{"compound": "Lu₂CN₂Br₄", "space_group": "C2/m", "method": "r2SCAN+D4", "remark": "without LO-TO splitting", "highest-frequency Γ mode without LO–TO splitting [1/cm]": 2034}
{"compound": "Al₂NaKO₄", "space_group": "I4̄", "method": "r²SCAN", "remark": "without LO-TO splitting", "highest-frequency Γ mode without LO–TO splitting [1/cm]": 833}